Calculated properties

Crystal & Symmetry & System & Theory & Result \\
\hline
wurtzite ZnS & P63mc & -0.8% biaxial strain in the (0001) plane & PET-OMat-S (machine-learned potential) & strain energy per atom 1.234 meV atom⁻¹; average in-plane normal stress (+ tensile, − compressive) -1.217 GPa \\
Cd2ZnSeTe2 & P3m1 & +1.5% biaxial strain in the (0001) plane, other dimensions held & Stillinger-Weber (force field) & strain energy per atom 4.956 meV atom⁻¹; average in-plane normal stress (+ tensile, − compressive) 1.732 GPa \\
monoclinic In4Al4As7Sb & Pm, no. 6 & (001) in-plane biaxial strain of +1% & MACE-MPA-0 (machine-learned potential) & strain energy per atom 1.061 meV atom⁻¹; average in-plane normal stress (+ tensile, − compressive) 0.625 GPa \\
NiAs-type chromium antimonide & - & ε = +2% along [11-20], all other strain components zero & PET-OMat-S (machine-learned potential) & strain energy per atom 3.404 meV atom⁻¹; σ (uniaxial, tension positive) 2.555 GPa \\
trigonal Hf2NbO6 & P-3m1, no. 164 & (0001) in-plane biaxial strain of +3% & PBEsol & strain energy per atom 15.16 meV atom⁻¹; average in-plane normal stress (+ tensile, − compressive) 7.816 GPa \\
tetragonal GaAl7As8 & P-4m2, no. 115 & (001) in-plane biaxial strain of +2% & PET-OMat-S+D3(BJ) (machine-learned potential) & strain energy per atom 5.895 meV atom⁻¹; average in-plane normal stress (+ tensile, − compressive) 2.035 GPa \\
2H-tungsten diselenide & - & (0001) in-plane biaxial strain of +0.8% & PET-OMAD-S+D3(BJ) (machine-learned potential) & strain energy per atom 1.936 meV atom⁻¹; average in-plane normal stress (+ tensile, − compressive) 2.027 GPa \\
cubic cadmium telluride & - & ε = -4.5% along [111], all other strain components zero & LDA & strain energy per atom 15.84 meV atom⁻¹; σ (uniaxial, tension positive) -3.401 GPa \\